Formula	Symmetry	System	Functional	Result
monoclinic Na2Zn2O3	C2/m	temperature: 300	Boltzmann equation in PET-MAD, on a structure that the potential relaxed and DFT didn't	mean lattice thermal conductivity κ_L at room temperature (BTE, machine learning potential) 5.03 W/(m·K); lattice thermal conductivity (LTC) along the highest-LTC direction, MLFF-based BTE, 300 K 6.41 W/(m·K); lowest principal lattice thermal conductivity (LTC) at room temperature from a phonon BTE calculation with a machine learning potential (MLP) 3.49 W/(m·K); anisotropy factor κ_lat(max)/κ_lat(min) at room temperature from the BTE with MLIP force constants 1.84; mean lattice contribution to the thermal conductivity at room temperature with all elements monoisotopic (Boltzmann equation, machine-learnt potential) 5.08 W/(m·K); average fractional linewidth Γ/ω at room temperature from the phonon BTE with an ML potential 3.4 %
rhombohedral NaLuZn3S5	R3m	temperature: 300	Boltzmann equation in PET-MAD, on a structure that the potential relaxed and DFT didn't	mean lattice thermal conductivity κ_L at room temperature (BTE, machine learning potential) 5.35 W/(m·K); mean lattice contribution to the thermal conductivity at room temperature with all elements monoisotopic (Boltzmann equation, machine-learnt potential) 5.50 W/(m·K); average fractional linewidth Γ/ω at room temperature from the phonon BTE with an ML potential 1.9 %; κ_C/(κ_P + κ_C) at room temperature (phonon BTE, ML potential) 5 %; Γ_4ph/Γ_total of heat-carrying modes (300 K, BTE, ML potential) 7 %; thermal-conductivity-weighted median phonon mean free path at room temperature from the BTE with a machine-learning interatomic potential 36.7 nm
tetragonal lanthanum oxyselenide	I4/mmm	temperature: 300	Boltzmann equation in PET-MAD, on a structure that the potential relaxed and DFT didn't	mean lattice thermal conductivity κ_L at room temperature (BTE, machine learning potential) 8.76 W/(m·K); lattice thermal conductivity (LTC) along the highest-LTC direction, MLFF-based BTE, 300 K 11.41 W/(m·K); lowest principal lattice thermal conductivity (LTC) at room temperature from a phonon BTE calculation with a machine learning potential (MLP) 3.45 W/(m·K); anisotropy factor κ_lat(max)/κ_lat(min) at room temperature from the BTE with MLIP force constants 3.31; mean lattice contribution to the thermal conductivity at room temperature with all elements monoisotopic (Boltzmann equation, machine-learnt potential) 8.87 W/(m·K); average fractional linewidth Γ/ω at room temperature from the phonon BTE with an ML potential 1.5 %
orthorhombic BaAu2P4	Fddd	temperature: 300	Boltzmann equation in PET-MAD, on a structure that the potential relaxed and DFT didn't	mean lattice thermal conductivity κ_L at room temperature (BTE, machine learning potential) 1.64 W/(m·K); lattice thermal conductivity (LTC) along the highest-LTC direction, MLFF-based BTE, 300 K 2.43 W/(m·K); lowest principal lattice thermal conductivity (LTC) at room temperature from a phonon BTE calculation with a machine learning potential (MLP) 0.41 W/(m·K); anisotropy factor κ_lat(max)/κ_lat(min) at room temperature from the BTE with MLIP force constants 5.98; mean lattice contribution to the thermal conductivity at room temperature with all elements monoisotopic (Boltzmann equation, machine-learnt potential) 1.64 W/(m·K); average fractional linewidth Γ/ω at room temperature from the phonon BTE with an ML potential 2.3 %
rhombohedral TlLaSe2	R-3m	temperature: 300	Boltzmann equation in PET-MAD, on a structure that the potential relaxed and DFT didn't	mean lattice thermal conductivity κ_L at room temperature (BTE, machine learning potential) 0.94 W/(m·K); lattice thermal conductivity (LTC) along the highest-LTC direction, MLFF-based BTE, 300 K 1.08 W/(m·K); lowest principal lattice thermal conductivity (LTC) at room temperature from a phonon BTE calculation with a machine learning potential (MLP) 0.67 W/(m·K); anisotropy factor κ_lat(max)/κ_lat(min) at room temperature from the BTE with MLIP force constants 1.62; mean lattice contribution to the thermal conductivity at room temperature with all elements monoisotopic (Boltzmann equation, machine-learnt potential) 0.95 W/(m·K); average fractional linewidth Γ/ω at room temperature from the phonon BTE with an ML potential 3.7 %
rhombohedral rhodium(III) oxide	R-3c	temperature: 300	Boltzmann equation in PET-MAD, on a structure that the potential relaxed and DFT didn't	mean lattice thermal conductivity κ_L at room temperature (BTE, machine learning potential) 62.35 W/(m·K); lattice thermal conductivity (LTC) along the highest-LTC direction, MLFF-based BTE, 300 K 63.64 W/(m·K); lowest principal lattice thermal conductivity (LTC) at room temperature from a phonon BTE calculation with a machine learning potential (MLP) 59.77 W/(m·K); anisotropy factor κ_lat(max)/κ_lat(min) at room temperature from the BTE with MLIP force constants 1.06; mean lattice contribution to the thermal conductivity at room temperature with all elements monoisotopic (Boltzmann equation, machine-learnt potential) 62.38 W/(m·K); average fractional linewidth Γ/ω at room temperature from the phonon BTE with an ML potential 0.5 %
orthorhombic ScGaSeS2	Pmn21	temperature: 300	Boltzmann equation in PET-OMAD (on a structure that the potential relaxed and DFT didn't)	mean lattice thermal conductivity κ_L at room temperature (BTE, machine learning potential) 5.60 W/(m·K); lowest principal lattice thermal conductivity (LTC) at room temperature from a phonon BTE calculation with a machine learning potential (MLP) 2.60 W/(m·K); anisotropy factor κ_lat(max)/κ_lat(min) at room temperature from the BTE with MLIP force constants 3.45; mean lattice contribution to the thermal conductivity at room temperature with all elements monoisotopic (Boltzmann equation, machine-learnt potential) 5.70 W/(m·K); thermal-conductivity-weighted median phonon mean free path at room temperature from the BTE with a machine-learning interatomic potential 35.0 nm
monoclinic LaBiS3	P21/m	temperature: 300	Boltzmann equation in PET-MAD, on a structure that the potential relaxed and DFT didn't	mean lattice thermal conductivity κ_L at room temperature (BTE, machine learning potential) 1.26 W/(m·K); lattice thermal conductivity (LTC) along the highest-LTC direction, MLFF-based BTE, 300 K 1.92 W/(m·K); lowest principal lattice thermal conductivity (LTC) at room temperature from a phonon BTE calculation with a machine learning potential (MLP) 0.82 W/(m·K); anisotropy factor κ_lat(max)/κ_lat(min) at room temperature from the BTE with MLIP force constants 2.34; mean lattice contribution to the thermal conductivity at room temperature with all elements monoisotopic (Boltzmann equation, machine-learnt potential) 1.26 W/(m·K); average fractional linewidth Γ/ω at room temperature from the phonon BTE with an ML potential 4.0 %
orthorhombic CsAg3Dy2S5	Cmcm	temperature: 300	Boltzmann equation in PET-OMat, on a structure that the potential relaxed and DFT didn't	mean lattice thermal conductivity κ_L at room temperature (BTE, machine learning potential) 0.93 W/(m·K); lattice thermal conductivity (LTC) along the highest-LTC direction, MLFF-based BTE, 300 K 1.23 W/(m·K); lowest principal lattice thermal conductivity (LTC) at room temperature from a phonon BTE calculation with a machine learning potential (MLP) 0.69 W/(m·K); anisotropy factor κ_lat(max)/κ_lat(min) at room temperature from the BTE with MLIP force constants 1.78; mean lattice contribution to the thermal conductivity at room temperature with all elements monoisotopic (Boltzmann equation, machine-learnt potential) 0.93 W/(m·K); average fractional linewidth Γ/ω at room temperature from the phonon BTE with an ML potential 6.3 %
monoclinic LiCaCl3	C2/m	temperature: 300	Boltzmann equation in PET-MAD, on a structure that the potential relaxed and DFT didn't	mean lattice thermal conductivity κ_L at room temperature (BTE, machine learning potential) 1.38 W/(m·K); lattice thermal conductivity (LTC) along the highest-LTC direction, MLFF-based BTE, 300 K 2.03 W/(m·K); lowest principal lattice thermal conductivity (LTC) at room temperature from a phonon BTE calculation with a machine learning potential (MLP) 0.92 W/(m·K); anisotropy factor κ_lat(max)/κ_lat(min) at room temperature from the BTE with MLIP force constants 2.20; mean lattice contribution to the thermal conductivity at room temperature with all elements monoisotopic (Boltzmann equation, machine-learnt potential) 1.40 W/(m·K); average fractional linewidth Γ/ω at room temperature from the phonon BTE with an ML potential 4.7 %
orthorhombic magnesium bromide	Pnnm	temperature: 300	Boltzmann equation in PET-MAD, on a structure that the potential relaxed and DFT didn't	mean lattice thermal conductivity κ_L at room temperature (BTE, machine learning potential) 2.18 W/(m·K); lattice thermal conductivity (LTC) along the highest-LTC direction, MLFF-based BTE, 300 K 2.95 W/(m·K); lowest principal lattice thermal conductivity (LTC) at room temperature from a phonon BTE calculation with a machine learning potential (MLP) 1.73 W/(m·K); anisotropy factor κ_lat(max)/κ_lat(min) at room temperature from the BTE with MLIP force constants 1.71; mean lattice contribution to the thermal conductivity at room temperature with all elements monoisotopic (Boltzmann equation, machine-learnt potential) 2.21 W/(m·K); average fractional linewidth Γ/ω at room temperature from the phonon BTE with an ML potential 3.9 %
orthorhombic TlP2N3F2	Fdd2	temperature: 300	Boltzmann equation in PET-MAD, on a structure that the potential relaxed and DFT didn't	mean lattice thermal conductivity κ_L at room temperature (BTE, machine learning potential) 2.17 W/(m·K); lattice thermal conductivity (LTC) along the highest-LTC direction, MLFF-based BTE, 300 K 2.48 W/(m·K); lowest principal lattice thermal conductivity (LTC) at room temperature from a phonon BTE calculation with a machine learning potential (MLP) 1.90 W/(m·K); anisotropy factor κ_lat(max)/κ_lat(min) at room temperature from the BTE with MLIP force constants 1.30; mean lattice contribution to the thermal conductivity at room temperature with all elements monoisotopic (Boltzmann equation, machine-learnt potential) 2.17 W/(m·K); average fractional linewidth Γ/ω at room temperature from the phonon BTE with an ML potential 2.6 %
BiRhO3	Cmcm	temperature: 300	Boltzmann equation in PET-MAD, on a structure that the potential relaxed and DFT didn't	mean lattice thermal conductivity κ_L at room temperature (BTE, machine learning potential) 15.50 W/(m·K); lattice thermal conductivity (LTC) along the highest-LTC direction, MLFF-based BTE, 300 K 27.39 W/(m·K); lowest principal lattice thermal conductivity (LTC) at room temperature from a phonon BTE calculation with a machine learning potential (MLP) 5.77 W/(m·K); anisotropy factor κ_lat(max)/κ_lat(min) at room temperature from the BTE with MLIP force constants 4.75; mean lattice contribution to the thermal conductivity at room temperature with all elements monoisotopic (Boltzmann equation, machine-learnt potential) 15.52 W/(m·K); average fractional linewidth Γ/ω at room temperature from the phonon BTE with an ML potential 1.2 %
rhombohedral NaRhO2	R-3m	temperature: 300	Boltzmann equation in PET-MAD, on a structure that the potential relaxed and DFT didn't	mean lattice thermal conductivity κ_L at room temperature (BTE, machine learning potential) 37.53 W/(m·K); lattice thermal conductivity (LTC) along the highest-LTC direction, MLFF-based BTE, 300 K 51.12 W/(m·K); lowest principal lattice thermal conductivity (LTC) at room temperature from a phonon BTE calculation with a machine learning potential (MLP) 10.34 W/(m·K); anisotropy factor κ_lat(max)/κ_lat(min) at room temperature from the BTE with MLIP force constants 4.94; mean lattice contribution to the thermal conductivity at room temperature with all elements monoisotopic (Boltzmann equation, machine-learnt potential) 37.55 W/(m·K); average fractional linewidth Γ/ω at room temperature from the phonon BTE with an ML potential 1.2 %
orthorhombic AcBrCl2	Cmcm	temperature: 300	Boltzmann equation in PET-MAD, on a structure that the potential relaxed and DFT didn't	mean lattice thermal conductivity κ_L at room temperature (BTE, machine learning potential) 1.37 W/(m·K); lattice thermal conductivity (LTC) along the highest-LTC direction, MLFF-based BTE, 300 K 1.52 W/(m·K); lowest principal lattice thermal conductivity (LTC) at room temperature from a phonon BTE calculation with a machine learning potential (MLP) 1.14 W/(m·K); anisotropy factor κ_lat(max)/κ_lat(min) at room temperature from the BTE with MLIP force constants 1.33; mean lattice contribution to the thermal conductivity at room temperature with all elements monoisotopic (Boltzmann equation, machine-learnt potential) 1.38 W/(m·K); average fractional linewidth Γ/ω at room temperature from the phonon BTE with an ML potential 3.5 %
rhombohedral Zr2Ru3Sb2	R3m	temperature: 300	Boltzmann equation in PET-OMAD, on a structure that the potential relaxed and DFT didn't	mean lattice thermal conductivity κ_L at room temperature (BTE, machine learning potential) 9.91 W/(m·K); lattice thermal conductivity (LTC) along the highest-LTC direction, MLFF-based BTE, 300 K 10.37 W/(m·K); lowest principal lattice thermal conductivity (LTC) at room temperature from a phonon BTE calculation with a machine learning potential (MLP) 8.97 W/(m·K); anisotropy factor κ_lat(max)/κ_lat(min) at room temperature from the BTE with MLIP force constants 1.16; mean lattice contribution to the thermal conductivity at room temperature with all elements monoisotopic (Boltzmann equation, machine-learnt potential) 10.65 W/(m·K); average fractional linewidth Γ/ω at room temperature from the phonon BTE with an ML potential 0.5 %